Computed values

Crystal  System  Theory  Remark  d_avg of the bonds involved in the stretching mode [Å]
α-cristobalite SiO2(101) slab bearing 4.9 single silanols (≡Si-OH) per square nanometer of surface  band of the O-H stretch of OH bonded to Hf and Si (one mode per cell) at the reacting site after the step O-HfCl3* + O → O-HfOCl2* + Cl (earlier: HfCl4 binds at O-H and loses Cl as HCl), simulation cell of 1.6 nm²  rev-vdW-DF2  the product may have lower forms  0.980